polar orthorhombic (Pca21) ZrO2 with Al on 12.5% of the cation sites, Si on 6.25% of the cation sites and compensating vacancies on 3.12% of the O sites, stress-free, one quasi-random Zr26Al4Si2O62 cell, single domain, axis 1 the long one and 3 along the polarization as counted from fluorite by r2SCAN (remark: not checked against measurements; the polar phase is strongly distorted) => piezoelectric constant e33 -1.05 C/m², piezoelectric constant e31 -0.91 C/m², piezoelectric constant e32 -1.39 C/m², piezoelectric constant e15 -0.34 C/m², piezoelectric constant e24 0.54 C/m²
wurtzite GaN with Zn on 12.5% of the cation sites and Zr on 12.5% of the cation sites, stress-free, one quasi-random Ga36Zn6Zr6N48 cell, single domain by r2SCAN (remark: not checked against measurements) => piezoelectric constant e33 1.56 C/m², piezoelectric constant e31 -0.57 C/m², piezoelectric constant e15 -0.26 C/m², piezoelectric constant e31,f of a clamped film -1.18 C/m²
AlN (wurtzite), Zr content 18.8% of cation sites, compensating cation vacancies 6.25% of cation sites, zero stress, single Al₃₆Zr₉N₄₈ SQS, monodomain state by r2SCAN (remark: not checked against measurements) => piezoelectric constant e33 1.84 C/m², piezoelectric constant e31 -0.49 C/m², piezoelectric constant e15 -0.28 C/m², piezoelectric constant e31,f of a clamped film -1.29 C/m²
wurtzite Al0.75Sc0.25N with Hf on 6.25% of the cation sites and compensating vacancies on 2.08% of the cation sites, (0001) film at 0% biaxial strain, one quasi-random Al32Sc12Hf3N48 cell, single domain by r2SCAN (remark: not checked against measurements) => piezoelectric constant e33 2.67 C/m², piezoelectric constant e31 -0.65 C/m², piezoelectric constant e15 -0.20 C/m², piezoelectric constant e31,f of a clamped film -2.16 C/m²